[r²SCAN] Zr3Zn2O [No. 213], point defect C_i: C-induced change in net cell magnetic moment (one atom added) = -0.98 Bohr magnetons
[r²SCAN] Ruddlesden-Popper Ba2ZrO4, point defect C_i: C-induced change in net cell magnetic moment (one atom added) = 2 Bohr magnetons
[r²SCAN] Mo3Zn2N [P4132], interstitial C: C-induced change in net cell magnetic moment (one atom added) = 0.00 Bohr magnetons
[r²SCAN] CrP2 [C2/m], interstitial C: C-induced change in net cell magnetic moment (one atom added) = 1.36 Bohr magnetons
[r²SCAN] ordered Hf0.75Zr0.25N [No. 194], point defect C_i: C-induced change in net cell magnetic moment (one atom added) = 0.00 Bohr magnetons
[r²SCAN] YHf3N4 [No. 194], point defect C_i: C-induced change in net cell magnetic moment (one atom added) = 0.00 Bohr magnetons